Calculated properties

Q: What does DFT (r2SCAN) give for KCrTe2 (No. 227)?
A: The formation energy is -0.75 eV/atom.

Task: estimate the r²SCAN+D4 result for RhO(OH) (No. 43).
Answer: magnetic moment 0.00 μB/atom

Task: estimate the optB86b-vdW result for 1T-GeS2 (No. 164).
Answer: magnetic moment 0.00 μB/atom

Q: What does DFT-PBE give for Fe2Cr3S6 (No. 148)?
A: The density is 4.48 g/cm³, the energy above competing phases is 76 meV/atom, the cohesive energy is 4.25 eV/atom and the states at Fermi level is 0.37 per eV per atom.